Compound  System  Functional  Remark  Quadrupole coupling C_Q of ¹⁷O [MHz]
InGaZnO$_{4}$ (amorphous, low density, 5.53 g/cm³)  O atom (bonded to 2 In and 1 Ga at 1.85 to 2.06 Å), defect-free, quenched sample 5  LAK on r2SCAN geometries  such values missed their lab check; a learned potential made the glass  3.77